Calculated properties

r2SCAN meta-GGA gives SrMgRh2Ge2 (P4mm) a mean Bader charge (Sr) of 1.33 e, a mean Bader charge (Mg) of 1.30 e, a mean Bader charge (Rh) of -0.76 e and a mean Bader charge (Ge) of -0.56 e.
r2SCAN+U gives PtFeSr2O6 (P21/c, monoclinic) a mean Bader charge (Sr) of 1.63 e, a mean Bader charge (Fe) of 1.94 e, a mean Bader charge (Pt) of 1.79 e and a mean Bader charge (O) of -1.17 e.
r2SCAN+U gives CuCs2F4 (Cmce, orthorhombic) a mean Bader charge (Cs) of 0.91 e, a mean Bader charge (Cu) of 1.38 e and a mean Bader charge (F) of -0.80 e.
r2SCAN+U gives Cu9O2(SeO3)4Cl6 (P1) a mean Bader charge (Cu) of 1.21 e, a mean Bader charge (Se) of 2.11 e, a mean Bader charge (Cl) of -0.61 e and a mean Bader charge (O) of -1.12 e.
r2SCAN meta-GGA gives V2GaBiO8 (P-3m1, trigonal) a mean Bader charge (Bi) of 2.10 e, a mean Bader charge (Ga) of 2.09 e, a mean Bader charge (V) of 2.27 e and a mean Bader charge (O) of -1.09 e.
r2SCAN meta-GGA gives FeB2 (Pnma, orthorhombic) a mean Bader charge (Fe) of 0.30 e and a mean Bader charge (B) of -0.15 e.
r2SCAN meta-GGA gives Ir2AuBe3 (P4/mmm) a mean Bader charge (Ir) of -2.03 e, a mean Bader charge (Au) of -0.82 e and a mean Bader charge (Be) of 1.62 e.
r2SCAN meta-GGA gives Sn2Ga2ZnAg7 (Cmmm, orthorhombic) a mean Bader charge (Ag) of -0.12 e, a mean Bader charge (Zn) of 0.33 e, a mean Bader charge (Ga) of 0.08 e and a mean Bader charge (Sn) of 0.16 e.
r2SCAN meta-GGA predicts that NbTi (P4/nmm, tetragonal) has a mean Bader charge (Ti) of 0.56 e and a mean Bader charge (Nb) of -0.56 e.
r2SCAN meta-GGA predicts that Ba2Au3Sn4Ge (P-4m2) has a mean Bader charge (Ba) of 1.31 e, a mean Bader charge (Au) of -1.04 e, a mean Bader charge (Sn) of 0.24 e and a mean Bader charge (Ge) of -0.44 e.
r2SCAN+rVV10 predicts that CaBa4Se5 (R-3m, rhombohedral) has a mean Bader charge (Ba) of 1.43 e, a mean Bader charge (Ca) of 1.53 e and a mean Bader charge (Se) of -1.45 e.
r2SCAN meta-GGA gives Sb4O5Br2 (P21/c, monoclinic) a mean Bader charge (Sb) of 1.95 e, a mean Bader charge (O) of -1.30 e and a mean Bader charge (Br) of -0.67 e.
r2SCAN meta-GGA predicts that HfNa8P4 (Fd-3m, cubic) has a mean Bader charge (Na) of 0.81 e, a mean Bader charge (Hf) of 1.64 e and a mean Bader charge (P) of -2.02 e.
r2SCAN meta-GGA gives MgSc3O (Cmcm, orthorhombic) a mean Bader charge (Sc) of 0.67 e, a mean Bader charge (Mg) of -0.41 e and a mean Bader charge (O) of -1.59 e.
r2SCAN+rVV10 predicts that UNiCsSe3 (Cmcm, orthorhombic) has a mean Bader charge (Cs) of 0.80 e, a mean Bader charge (Ni) of 0.31 e, a mean Bader charge (U) of 1.89 e and a mean Bader charge (Se) of -1.00 e.
r2SCAN meta-GGA gives Sc4CAs (C2/c) a mean Bader charge (Sc) of 1.19 e, a mean Bader charge (C) of -2.48 e and a mean Bader charge (As) of -2.29 e.
r2SCAN+U predicts that WMnYRbO6 (P21, monoclinic) has a mean Bader charge (Rb) of 0.87 e, a mean Bader charge (Y) of 2.25 e, a mean Bader charge (Mn) of 1.52 e, a mean Bader charge (W) of 3.15 e and a mean Bader charge (O) of -1.30 e.
r2SCAN meta-GGA gives Sr3Ba2Ge4 (P21/c, monoclinic) a mean Bader charge (Ba) of 1.17 e, a mean Bader charge (Sr) of 1.30 e and a mean Bader charge (Ge) of -1.57 e.
r2SCAN meta-GGA gives RbC3O3 (C2/m) a mean Bader charge (Rb) of 0.90 e, a mean Bader charge (C) of 0.89 e and a mean Bader charge (O) of -1.19 e.
r2SCAN meta-GGA predicts that Mo2WSc (Imm2, orthorhombic) has a mean Bader charge (Sc) of 1.37 e, a mean Bader charge (W) of -0.56 e and a mean Bader charge (Mo) of -0.40 e.
r2SCAN meta-GGA gives Cu4BaAs2 (Cmmm, orthorhombic) a mean Bader charge (Ba) of 1.34 e, a mean Bader charge (Cu) of 0.09 e and a mean Bader charge (As) of -0.84 e.
r2SCAN meta-GGA gives AgGaCr2O8·2H2O (P-1, triclinic) a mean Bader charge (Ag) of 0.84 e, a mean Bader charge (Ga) of 2.10 e, a mean Bader charge (Cr) of 2.20 e, a mean Bader charge (O) of -1.00 e and a mean Bader charge (H) of 0.66 e.
r2SCAN meta-GGA gives SrFe2AsN (Cmcm) a mean Bader charge (Sr) of 1.42 e, a mean Bader charge (Fe) of 0.64 e, a mean Bader charge (As) of -1.16 e and a mean Bader charge (N) of -1.54 e.
r2SCAN meta-GGA predicts that Ag4Sc (I4/m, tetragonal) has a mean Bader charge (Sc) of 1.59 e and a mean Bader charge (Ag) of -0.40 e.